First-principles data

N_Si in NiSi(010) (Ni/Si-terminated, site depth 1.6 Å), axes b < a < c, N relaxes off the site by rev-vdW-DF2 (remark: metastable, as a structure with a displaced host atom lies lower) -> height of the nitrogen atom over the uppermost atoms of the pristine surface 0.22 Å, off-centre displacement of the nitrogen atom 2.21 Å, distance from the nitrogen atom to its nearest silicon neighbor 1.76 Å, distance from the nitrogen atom to its nearest nickel neighbor 1.97 Å, N Bader charge -1.76 e, maximum host-atom displacement Δr<sub>max</sub> 0.67 Å